Calculated properties

Within DFT-r2SCAN, Mg3ZnGa12 (P4/mmm) is found to have an elastic stiffness constant C11 of 79.4 GPa, an elastic stiffness constant C12 of 49.9 GPa, an elastic stiffness constant C13 of 48.6 GPa, an elastic stiffness constant C33 of 83.9 GPa, an elastic stiffness constant C44 of 1.6 GPa and an elastic stiffness constant C66 of 12.5 GPa.
Ta₅Sn (Cmmm, no. 65) was studied in DFT-r2SCAN, where its shear modulus equals 74.3 GPa, its tensile modulus equals 198 GPa, its Poisson's ratio ν equals 0.33, its density equals 15.4 g cm⁻³, its bulk modulus (K) equals 193 GPa and its universal anisotropy index A^U equals 1.0.
TaCo₂Ni (P4/mmm, no. 123) was studied in DFT-r2SCAN, where its magnetic moment at the Ta site equals -0.20 μB, its magnetic moment at the Co site equals 0.64 μB and its magnetic moment at the Ni site equals 0.11 μB.
Nb2VSi2 (P4/mbm) was studied in DFT-r2SCAN, where its elastic stiffness constant C11 equals 350 GPa, its elastic stiffness constant C12 equals 99.5 GPa, its elastic stiffness constant C13 equals 133 GPa, its elastic stiffness constant C33 equals 316 GPa, its elastic stiffness constant C44 equals 158 GPa and its elastic stiffness constant C66 equals 134 GPa.